We ran r2SCAN+rVV10 on the originally adsorbate-free (001) facet of anatase TiO2 after an uptake of 5.5 HBr per nm² (lateral cell area of 1.28 nm²) (remark: a rebuilt layer, which a real surface needn't reach; the starting surface has a lower form) and found that its average Bader charge, before surface modification, on surface Ti atoms that receive 1 added Br is 2.29 e, its final-state mean Bader charge of surface titanium bonded to 1 added Br is 2.28 e, its avg. Ti-O back bond length, surface before modification, intact bonds, surface Ti with 1 added Br is 1.945 Å and its mean bond distance from surface Ti carrying 1 added Br to its back-bonded O neighbors, intact bonds, after modification is 1.937 Å.
We ran r2SCAN+rVV10 on diamond(111), with one H on each top C atom, after adsorbing 2.3 O per nm² (lateral cell area of 0.88 nm²) and found that its average Bader charge, before surface modification, on surface C atoms that receive 1 added O is 0.02 e, its final-state mean Bader charge of surface carbon bonded to 1 added O is 0.47 e, its avg. C-C back bond length, surface before modification, intact bonds, surface C with 1 added O is 1.532 Å and its average backbond length to C after the modification for surface C bound to 1 of the added O (intact backbonds only) is 1.540 Å.
When F-covered Ir(100) at a coverage of 3.4 F atoms/nm², starting from the clean surface (lateral cell area of 1.18 nm²) is calculated with r2SCAN+rVV10, the average Bader charge, before surface modification, on surface Ir atoms that receive 1 added F is -0.06 e, the final-state mean Bader charge of surface iridium bonded to 1 added F is 0.22 e, the avg. Ir-Ir back bond length, surface before modification, intact bonds, surface Ir with 1 added F is 2.673 Å and the average backbond length to Ir after the modification for surface Ir bound to 1 of the added F (intact backbonds only) is 2.703 Å.
We ran r2SCAN+rVV10 on a restructured amorphous SiO2 surface bearing free OH groups following uptake of 1.4 HF per nm² (lateral cell area of 1.45 nm²) (remark: a rebuilt layer, which a real surface needn't reach; one patch of a glass that a learned potential made) and found that its average Bader charge, before surface modification, on surface O atoms that receive 1 added H is -1.68 e, its final-state mean Bader charge of surface oxygen bonded to 1 added H is -1.45 e, its avg. O-Si back bond length, surface before modification, intact bonds, surface O with 1 added H is 1.622 Å and its mean bond distance from surface O carrying 1 added H to its back-bonded Si neighbors, intact bonds, after modification is 1.610 Å.